Computed values

[r2SCAN+U] Sr10CoFe4Mo5O30 (P-1): OH adsorption free energy = -0.41 eV, OER overpotential = 1.20 V, ΔG_O* − ΔG_OH* = 0.92 eV, absolute deviation of the OH* → O* reaction free energy from 1.6 eV = 0.68 eV
[DFT (r2SCAN)] Mg2V2O7 (P-1): OH adsorption free energy = 2.11 eV, ΔG_O* − ΔG_OH* = 2.17 eV, absolute deviation of the OH* → O* reaction free energy from 1.6 eV = 0.57 eV
[r2SCAN+U] TiVSbO6 (Pca21): OH adsorption free energy = 0.04 eV, OER overpotential = 0.49 V, ΔG_O* − ΔG_OH* = 1.57 eV, absolute deviation of the OH* → O* reaction free energy from 1.6 eV = 0.03 eV
[r2SCAN+U] BaSrCoUO6 (P42/n): OH adsorption free energy = 0.31 eV, OER overpotential = 0.42 V, ΔG_O* − ΔG_OH* = 1.52 eV, absolute deviation of the OH* → O* reaction free energy from 1.6 eV = 0.08 eV
[DFT (r2SCAN)] SnWO4 (Pnna): OH adsorption free energy = 1.44 eV, OER overpotential = 1.96 V, ΔG_O* − ΔG_OH* = 0.45 eV, absolute deviation of the OH* → O* reaction free energy from 1.6 eV = 1.15 eV
[r2SCAN+U] FeCrO5P (Pnnm): OH adsorption free energy = 0.43 eV, OER overpotential = 0.32 V, ΔG_O* − ΔG_OH* = 1.52 eV, absolute deviation of the OH* → O* reaction free energy from 1.6 eV = 0.08 eV
[r2SCAN+U] CoNi3O4 (R-3m): OH adsorption free energy = 1.41 eV, OER overpotential = 0.58 V, ΔG_O* − ΔG_OH* = 1.81 eV, absolute deviation of the OH* → O* reaction free energy from 1.6 eV = 0.21 eV
[DFT (r2SCAN)] Sr2CuB2O6 (P21/c): OH adsorption free energy = 0.90 eV, OER overpotential = 1.10 V, ΔG_O* − ΔG_OH* = 2.33 eV, absolute deviation of the OH* → O* reaction free energy from 1.6 eV = 0.73 eV